| compound | system | theory | remark | estimated residual outward kinetic energy of F after escape, for a recoil energy of 6.625 eV [eV] |
|---|---|---|---|---|
| clean TiN(100) surface after addition of 5.6 F/nm² | recoil ejection of F from the surface, kick along the outward normal to the F atom, which has 1 F-Ti bond to the surface and is outermost, 0.71 nm² cell at 0 K | r2SCAN molecular dynamics | not checked against measurements; the fragment may still share charge with the slab where its flight was stopped | 0.31 |